Computed values

At the r2SCAN+rVV10 level, the reaction O-H* + Ru(EtCp)2 → O-Ru(EtCp)* + EtCpH (Ru(EtCp)2 = bis(ethylcyclopentadienyl)ruthenium) at a full inhibitor layer of (tert-butyl)(dimethylamino)dimethylsilane (bound by SiMe2(tBu)(NMe2) + H* → SiC6H15* + C2H7N; 0.7 per nm²) on SiOCH model surface of methylated a-SiO₂ (2.8 Si-CH₃/nm², 1.4 OH/nm²) (1.45 nm² supercell) (remark: one patch of a glass that a learned potential made; the slab may have a lower form) shows a reacting H-C distance at the transition state of 1.35 Å, a reacting Ru-O distance at the transition state of 2.15 Å, a reacting O-H distance at the transition state of 1.26 Å, a reacting Ru-C distance at the transition state (shortest of 5) of 2.25 Å and a reacting Ru-C distance at the transition state (longest of 5) of 3.07 Å.